DFT results

Calculations on p-type conduction in SrGaAs (Pnma) with HSE06 + SOC yield a Seebeck coefficient at 900 K and a carrier concentration of 1e+18 cm⁻³ of 13 μV K⁻¹, a Seebeck coefficient at 900 K and a carrier concentration of 1e+19 cm⁻³ of 17 μV K⁻¹, a Seebeck coefficient at 900 K and a carrier concentration of 1e+20 cm⁻³ of 55 μV K⁻¹ and a Seebeck coefficient at 900 K and a carrier concentration of 1e+21 cm⁻³ of 37 μV K⁻¹.